crystal; symmetry; method; cell volume per atom [Å³ per atom]
Ca2(O2)Cl2; C2/m; r²SCAN; 20.0
wolframite-type ScTaO4; P2/c; r2SCANh; 11.6
trigonal Mg2CdO3; No. 164; r²SCAN; 10.5
Ti3C2H; P-3m1; r²SCAN; 10.1